## RbKAuBr4 in Pmmm
vdW-DF3-opt1 results
volume: 33.5 Å³ per atom

## ScAu2AgGa2 in P-3m1, No. 164, (11-20) face, film 6.7 angstroms in thickness
SOGGA results
remark: doubtful: it includes the strain energy of another functional's geometry
surface energy: 1.33 J/m²

## ScZrCoGe2 in C2/m
vdW-DF-C09 results
density of states within about 0.4 eV of the Fermi level: 0.627 states/eV per atom

## V2Ru in P-3m1, (11-20) surface, 10.3 Å film
HSE12s results
remark: doubtful: it includes the strain energy of another functional's geometry
surface energy: 3.15 J/m²

## TiSbTe in C2/m, No. 12, neutral titanium-on-tellurium antisite defect, 30-atom simulation cell, with respect to the elemental phases
TM results
remark: doubtful: it includes the strain energy of another functional's geometry
formation energy: 2.88 eV

## Hg3STe2 in C2
r²SCAN results
lattice constant a: 7.829 Å
lattice constant b: 4.685 Å
lattice constant c: 10.10 Å

## Rb4AuI2Cl in P2/m, No. 10, sulfur atom occupying a chlorine lattice site, on 1 of 4 sublattice sites
r²SCAN+D3(BJ)-ATM results
net spin moment of the cell: 1 μB
largest spin moment on one atom: 0.880 μB

## beta-Y2Si2O7, strontium atom occupying an yttrium lattice site, on 1 of 6 sublattice sites
PBEsol results
substitution energy: 4.22 eV

## Zn2SSe in P1, Cd substituting for Zn (site 3 of 8), 1 in 16
HSE06 results
calculated widest gap near the Fermi level: 2.625 eV
calculated gap between filled and empty levels: 2.625 eV

## BiSbSeTe2 in Cm, No. 8, 2D form, 1 ML
r²SCAN+rVV10 results
remark: doubtful
electron affinity: 4.70 eV

## Mo3CP in Cmcm
HISS results
volume: 12.3 Å³ per atom

## Ir3Al4 in R-3m, No. 166, (0001) face, film 13.5 angstroms in thickness
r²SCAN results
density of states within about 0.2 eV of the Fermi level: 0.419 states/eV per atom

## MnCu3Al4 in P4/mmm, No. 123, neutral copper-site vacancy (8-fold site), 32-atom simulation cell, with respect to the elemental phases
r²SCAN+rVV10 results
remark: doubtful: it includes the strain energy of another functional's geometry
formation energy: 0.20 eV

## Cu3ScIn2O6 in C2/m, No. 12
optPBE-vdW results
remark: doubtful
hole mass (harmonic mean over directions): 3.200 m_e

## InCrO3 in Pnma, (100) surface, 8.0 Å film
HSE06 results
remark: not the ground state
surface energy: 1.61 J/m²

## MgInBi in Pnma, No. 62
v2-sregTM results
remark: doubtful
density of states within about 0.4 eV of the Fermi level: 0.220 states/eV per atom